We ran PBEsol ΔSCF on r2SCAN+rVV10 geometries on a C atom (in a molecule with no bond to the surface; bonded to N and 2 C; C-N 1.36 Å, C-C 1.39 to 1.41 Å) of intact adsorbed benzotriazole on amorphous SiO2 with 4.1 Si-CH3 per nm² (coverage 0.69 per nm²) (remark: its lab check passed, but had no case like this; one small patch, and a learned potential made the glass) and found that its C 1s XPS peak position on a binding-energy scale zeroed at the adsorbate-free surface's vacuum level and calibrated with one measured line is 290.50 eV.
When an O atom (bonded to 1 In and 3 Zn; 2.69 Å from the defect) at an O vacancy (charge +2; the missing O was bonded to 1 Ga and 2 Zn; nearest metals Zn at 2.1 Å, Zn at 3.1 Å, Zn at 3.3 Å, Zn at 3.4 Å and In at 3.4 Å) in amorphous InGaZnO₄ with a low mass density of 5.24 g cm⁻³ is calculated with LAK on r2SCAN geometries (remark: such values missed their lab check; a learned potential made the glass; includes a lasting rearrangement of the glass), the electric quadrupole coupling constant C_Q of the O-17 nucleus is 3.36 MHz.
We ran r²SCAN on a Zn atom (bonded to 4 O; 2.98 Å from the defect) (the lower in shift of 2 such) at an O vacancy (charge 0; the missing O was bonded to 2 In and 2 Zn; nearest metals In at 1.5 Å, Zn at 1.9 Å, In at 2.6 Å, Zn at 3.0 Å and Zn at 3.0 Å) in a-In-Zn-O (cation ratio In:Zn = 1:2) (remark: not checked against measurements; a learned potential made the glass; with the core hole its sign may differ) and found that its initial-state ΔBE(Zn 1s) vs. the Zn mean in the defect-free film is 0.55 eV and its initial-state ΔBE(Zn 1s) vs. the same atom without the defect is 0.10 eV.
We ran harmonic transition-state theory on optB88-vdW//rev-vdW-DF2 on the step in which adsorbed NH₂ and adsorbed O react to give adsorbed NH and adsorbed OH on Ni(111) (remark: the same calculation in rev-vdW-DF2 missed its lab check on barriers) and found that its log10 of the forward rate constant in s⁻¹ at 200 °C, per site at unit coverages is 3.4, its log10 of the forward rate constant in s⁻¹ at 300 °C, per site at unit coverages is 5.1, its log10 of the forward rate constant in s⁻¹ at 400 °C, per site at unit coverages is 6.3 and its log10 kb (s⁻¹ per site, unit coverages) at 300 °C is 3.6.
We ran rev-vdW-DF2 on an ordered monolayer of the amine C8H19N (R-NH2 → RNH2*, R = octyl) on bare W(110) substrate (4.04 molecules per nm², 2 per cell) and found that its number of gauche defects in the chains is 0 per cell, its mean molecule–substrate bond count is 1 per molecule and its average N–W bond length (molecule–surface) is 2.31 angstrom.
When the reaction MoOF2* → MoOF* + F* on Mo(111) is calculated with rev-vdW-DF2 (remark: this method missed its lab check), the Ea from the adsorbed reactant is 0.23 eV.
We ran ωB97M-V//PBE0-D3(BJ) on the gas-phase reaction Ge(SiMe3)Cl3 → GeCl3 + SiMe3 and found that its bond dissociation enthalpy at 298 K is 332.4 kJ mol⁻¹, its Gibbs free energy change of the reaction at 298 K and 1 bar is 278 kJ mol⁻¹, its Gibbs free energy change of the reaction at 500 K and 1 bar is 238 kJ mol⁻¹ and its Gibbs free energy change of the reaction at 700 K and 1 bar is 199 kJ mol⁻¹.
When C_Ga substitutional defect at a 90° Shockley partial with Ga core in gallium(III) arsenide (F4̄3m) (Burgers vector 1/6⟨112⟩, line along ⟨110⟩, glide plane (111), core structure: glide set, with the double-period reconstruction, one defect per 16.0 Å of line) is calculated with HSE06 on r2SCAN geometries (remark: the same calculation in r2SCAN missed its lab check in Si; includes the potential of a charged line, which depends on the cell), the Eb to the dislocation (q = +1, Eb > 0 attractive) is 1.26 eV.